First-principles data

According to HSE06 ΔSCF on r2SCAN geometries, the (Ga_{Ge}–Sb_{Ge}) defect complex in diamond-cubic Ge [Fd3̄m, No. 227] (at the measured lattice, charge 0, atom: Ge with 1 Ga at 2.41 Å and 3 Ge at 2.44 Å, 2.4 Å from the defect) (remark: such values missed their lab check; one k-point can split like atoms by about 0.3 eV) has a binding-energy shift of the Ge 2p photoemission peak from its position in the defect-free material of -0.30 eV.